{"formula": "BaSr2FeO5", "sg": "Immm, no. 71", "case": "spins alternating (001) planes", "xc": "SCAN+rVV10", "remark": "doubtful: the cells may be in different spin or electronic states, so their differences needn't come from the stated change", "N(E) within ~0.4 eV of E_F [states/eV per atom]": 0.234, "maximum site-projected spin moment [μ_B]": 3.405}
{"formula": "Al6PSb5", "sg": "Pmmm, no. 47", "xc": "SCAN+rVV10", "N(E) within ~0.4 eV of E_F [states/eV per atom]": 0.458}
{"formula": "Al2W2O7", "sg": "C2/m", "case": "at 2.5 GPa", "xc": "HSE03", "remark": "doubtful: the cell's symmetry or starting geometry may have kept it from a lower structure", "N(E) within ~0.4 eV of E_F [states/eV per atom]": 0.153}
{"formula": "AgSbH6", "sg": "P4/mmm, no. 123", "case": "P4/mmm order with 67% unlike pairs", "xc": "HSE06", "N(E) within ~0.4 eV of E_F [states/eV per atom]": 0.115}
{"formula": "CoNiAgSb4", "sg": "C2/m, no. 12", "case": "-1% biaxial strain in the (010) plane", "xc": "LDA", "N(E) within ~0.4 eV of E_F [states/eV per atom]": 0.561}
{"formula": "Mn2PdAl3", "sg": "P4/mmm, no. 123", "case": "spins alternating (110) planes", "xc": "r2SCAN", "N(E) within ~0.4 eV of E_F [states/eV per atom]": 0.482, "maximum site-projected spin moment [μ_B]": 2.872}
{"formula": "ordered Ta1.5Nb0.5Mo", "sg": "I4/mmm, no. 139", "case": "+1% biaxial strain in the (001) plane", "xc": "AM05", "N(E) within ~0.4 eV of E_F [states/eV per atom]": 1.017}
{"formula": "ordered Pt2CdIn0.5Ga0.5", "sg": "P4/mmm, no. 123", "xc": "BEEF-vdW", "N(E) within ~0.4 eV of E_F [states/eV per atom]": 0.361}
{"formula": "ordered NbSn1.5Ge0.5", "sg": "Fdd2, no. 43", "case": "+2.4% uniaxial strain along [001], other dimensions held", "xc": "PBEsol", "N(E) within ~0.4 eV of E_F [states/eV per atom]": 0.526, "strain energy per atom [meV per atom]": 6.901, "applied uniaxial stress (σ > 0 for tension) [GPa]": 4.119}
{"formula": "AgAuGa2Te8", "sg": "P-1, no. 2", "xc": "PBEsol", "N(E) within ~0.4 eV of E_F [states/eV per atom]": 0.510}
{"formula": "MnAu5", "sg": "Pmmn, no. 59", "case": "spins ferromagnetic", "xc": "LDA", "N(E) within ~0.4 eV of E_F [states/eV per atom]": 0.404, "spin polarization ratio near the Fermi energy [%]": -30.71, "maximum site-projected spin moment [μ_B]": 3.832}
{"formula": "Ti6W5Al", "sg": "Immm", "case": "+3% uniaxial strain along [100], other dimensions held", "xc": "PBEsol", "N(E) within ~0.4 eV of E_F [states/eV per atom]": 1.115, "strain energy per atom [meV per atom]": 10.02, "applied uniaxial stress (σ > 0 for tension) [GPa]": 7.526}